First-principles data

Formula  Space group  Case  Method  Remark  E_surf [J/m2]
ordered Ge0.5Si0.5O2  Pmn21, #31  (010) surface, 8.7 Å thick film  PBEsol  -  0.92
rock-salt TiN  -  (001) surface, 6.3 Å thick film  LDA  doubtful: it includes the strain energy of another functional's geometry  1.79